Formula	Symmetry	System	Method	Remark	Excess thermal resistivity at 300 K [m K/kW]
β-Si3N4	P63/m	interstitial P, charge +2, 1 unpaired electron, no free-carrier scattering, 1e20 defects/cm³, averaged over directions	r²SCAN + T-matrix and Boltzmann transport	this method missed its lab check on dopants that give free carriers; the defect's scattering is probably a little low; leaves out scattering by the defect's spin or reorientation; this method makes the pure crystal's conductivity far too high	4.9